Simulation summary

Q: What does PBEsol on HSE06 geometries give for S on N's site next to S on N's site in wurtzite AlN (space group P63mc) (charge -1, spin 1/2, about Cs symmetry, nucleus: Al with 4 N at 1.86 to 1.89 Å, 4.96 Å from the atom with the most spin, mean of 2 alike) (remark: the isotropic part lacks core polarization)?
A: The isotropic ²⁷Al hyperfine coupling a is 37.9 MHz and the axial ²⁷Al hyperfine coupling b (A∥ = a + 2b) is 1.18 MHz.